{"compound": "Ba4Mg5Y", "system": "(110)-oriented film, film thickness ~12 Å, plane indexed on the ordered lattice", "method": "r2SCAN", "DOS within ~0.2 eV of E_F [states/eV per atom]": 1.108}
{"compound": "B20 NiSi", "system": "C replacing Si, substituted fraction x = 1/16", "method": "SG4", "substitution energy [eV]": 3.99}